Computed values

RhPd₅ (P4/mmm), -3% biaxial strain parallel to (100) by PBEsol -> lowest optical phonon at the zone centre (negative if imaginary) 80.54 cm⁻¹
Cs2RuBr6 (Fm-3m) by SevenNet-l3i5 (machine-learned potential) -> lowest optical phonon at the zone centre (negative if imaginary) 34.46 cm⁻¹
Sc₆WO₁₂ (R3̄) by r2SCAN -> lowest optical phonon at the zone centre (negative if imaginary) 135.2 cm⁻¹
γ-FeSi₂ by PET-OMat-S (machine-learned potential) -> lowest optical phonon at the zone centre (negative if imaginary) 298.0 cm⁻¹
PbLaS₂F (P4/nmm), in the unit cell of BaLaS₂F by PET-MAD-S 1.6 (machine-learned potential) -> lowest optical phonon at the zone centre (negative if imaginary) -60.69 cm⁻¹
SrCuZn₂Sn (Imm2) by PBEsol -> lowest optical phonon at the zone centre (negative if imaginary) 80.80 cm⁻¹, electron-phonon coupling constant λ 0.486, electrons' mean free path at 300 K 6.905 nm
Ca₂CoZnO₂Se₂ (P3m1) by PBEsol (remark: not the ground state) -> lowest optical phonon at the zone centre (negative if imaginary) 56.60 cm⁻¹
Sc₂CdSi₂ (P4/mbm) by HSE06 -> lowest optical phonon at the zone centre (negative if imaginary) 69.65 cm⁻¹
D022 TaAl₃, -1% biaxial strain parallel to (001) by r2SCAN -> lowest optical phonon at the zone centre (negative if imaginary) 166.3 cm⁻¹
La₂CoSn (R3m), under biaxial strain of +1.6% in the (112̄0) plane, other dimensions fixed by PBEsol -> lowest optical phonon at the zone centre (negative if imaginary) 79.01 cm⁻¹
scheelite-type BaWO₄ (I4₁/a), [110]–[001] shear strain: +2.4% by HSE06 -> lowest optical phonon at the zone centre (negative if imaginary) 64.31 cm⁻¹
Hf₂ZrGa₃Al₆ (Fmmm), under biaxial strain of +1.6% in the (001) plane, other dimensions fixed by PET-MAD-S 1.6 (machine-learned potential) -> lowest optical phonon at the zone centre (negative if imaginary) 66.37 cm⁻¹